Simulation summary

amorphous InGaZnO4 with a low mass density of 5.24 g cm⁻³, O atom (neighbours Ga at 1.82 Å (which has 3 O), Zn at 1.92 Å (4 O), In at 2.24 Å (6 O); 1.96 Å from the defect) at an O vacancy (charge +1; the missing O was bonded to 1 Ga and 2 Zn; nearest metals Ga at 1.5 Å, Zn at 1.8 Å, Zn at 2.1 Å, Zn at 3.4 Å and Ga at 3.6 Å)
functional: DFT (r2SCAN)
remark: a learned potential made the glass; this form is never the stable one in HSE06
integrated s spin density within the atom's PAW sphere: 0.005 electrons
p-projected spin density integrated over the atomic PAW sphere: 0.064 electrons